Simulation summary

According to PET-OMAD-S (machine-learned potential), hexagonal Al₃NP₂ (P6₃mc, no. 186) has an elastic modulus C44 of 40.35 GPa, a ν (Hill average) of 0.309, a Vickers hardness (empirical model) of 6.498 GPa, a vL (polycrystal) of 7.777 km/s, a transverse wave speed cT in a polycrystalline solid of 4.086 km/s and a Debye temperature ΘD from the average sound velocity of 530.7 K.
At the r2SCAN+D3(BJ) level, trigonal Sn₂SSeTe₂ (P3m1, no. 156) shows a volume of 28.0 Å3/atom.
At the HSE12s level, tetragonal SrNiSn₂Si (I4mm, no. 107) shows a volume of 21.7 Å3/atom.
According to PBEsol, L12 Fe₃Ga (+2% biaxial strain in the (001) plane) has a magnetic moment of 1.72 Bohr magnetons per atom.